We ran r²SCAN+rVV10 on orthorhombic tin antimonide (SnSb) (No. 63) and found that its ε_1 at 633 nm is -9.7 and its imaginary relative permittivity (2nk) at 633 nm is 23.

When tetragonal Ba2CuAu3Al4 (No. 115) is calculated with DFT-r2SCAN, the ε_1 at 633 nm is -9.9 and the imaginary relative permittivity (2nk) at 633 nm is 17.

When Co4NiRhIr2 (P4/mmm) is calculated with DFT-r2SCAN, the ε_1 at 633 nm is -12 and the imaginary relative permittivity (2nk) at 633 nm is 27.

When monoclinic Ta2VC2 (No. 12) is calculated with DFT-r2SCAN, the ε_1 at 633 nm is 3.2 and the imaginary relative permittivity (2nk) at 633 nm is 18.

We ran r²SCAN+rVV10 on orthorhombic BaAg2TeSe4 (No. 23) and found that its ε_1 at 633 nm is 4.9 and its imaginary relative permittivity (2nk) at 633 nm is 11.

We ran DFT-r2SCAN on cubic V6GeSb (No. 200) and found that its ε_1 at 633 nm is -2.6 and its imaginary relative permittivity (2nk) at 633 nm is 34.

We ran DFT-r2SCAN on tetragonal WMnIr2 (No. 139) and found that its ε_1 at 633 nm is 12 and its imaginary relative permittivity (2nk) at 633 nm is 32.

We ran DFT-r2SCAN on hexagonal Pd9Cu3B5 (No. 189) and found that its ε_1 at 633 nm is -3.1 and its imaginary relative permittivity (2nk) at 633 nm is 23.

When Mg3RhAu2Ga3 (P-62m) is calculated with DFT-r2SCAN, the ε_1 at 633 nm is -16 and the imaginary relative permittivity (2nk) at 633 nm is 20.

We ran r²SCAN+rVV10 on monoclinic Sr3Mg2Bi4 (No. 12) and found that its ε_1 at 633 nm is 15 and its imaginary relative permittivity (2nk) at 633 nm is 5.1.

When orthorhombic Sc3Ag4Al4 (No. 71) is calculated with DFT-r2SCAN, the ε_1 at 633 nm is -4.3 and the imaginary relative permittivity (2nk) at 633 nm is 13.

We ran DFT-r2SCAN on tetragonal Pd3Ag4Bi (No. 139) and found that its ε_1 at 633 nm is -9.7 and its imaginary relative permittivity (2nk) at 633 nm is 16.

When rhombohedral Ti2PS (No. 160) is calculated with DFT-r2SCAN, the ε_1 at 633 nm is -5.7 and the imaginary relative permittivity (2nk) at 633 nm is 15.

When SrTiIr2Al (I-4m2) is calculated with DFT-r2SCAN, the ε_1 at 633 nm is 4.4 and the imaginary relative permittivity (2nk) at 633 nm is 22.

We ran DFT-r2SCAN on orthorhombic BaNiZn3 (No. 63) and found that its ε_1 at 633 nm is -4.6 and its imaginary relative permittivity (2nk) at 633 nm is 18.

When CaCu9In2 (R-3m) is calculated with DFT-r2SCAN, the ε_1 at 633 nm is -14 and the imaginary relative permittivity (2nk) at 633 nm is 15.

When Ca2Au3InAl4 (P-4m2) is calculated with DFT-r2SCAN, the ε_1 at 633 nm is -8.2 and the imaginary relative permittivity (2nk) at 633 nm is 14.

When orthorhombic Ba8RhPdPt2 (No. 65) is calculated with DFT-r2SCAN, the ε_1 at 633 nm is -3.6 and the imaginary relative permittivity (2nk) at 633 nm is 8.8.

We ran r²SCAN+rVV10 on orthorhombic KZr2Te6 (No. 38) and found that its ε_1 at 633 nm is 6.3 and its imaginary relative permittivity (2nk) at 633 nm is 5.9.

When tetragonal Zr4TiFe5 (No. 123) is calculated with DFT-r2SCAN, the ε_1 at 633 nm is 2.9 and the imaginary relative permittivity (2nk) at 633 nm is 18.

We ran DFT-r2SCAN on tetragonal TiNbRhAu (No. 99) and found that its ε_1 at 633 nm is -5.6 and its imaginary relative permittivity (2nk) at 633 nm is 23.

We ran DFT-r2SCAN on cubic NpNi4Hg (No. 216) and found that its ε_1 at 633 nm is 0.21 and its imaginary relative permittivity (2nk) at 633 nm is 25.

When ZrVRu2 (Fm-3m) is calculated with DFT-r2SCAN, the ε_1 at 633 nm is 12 and the imaginary relative permittivity (2nk) at 633 nm is 36.

When SrAu3Sn (I4mm) is calculated with DFT-r2SCAN, the ε_1 at 633 nm is -11 and the imaginary relative permittivity (2nk) at 633 nm is 21.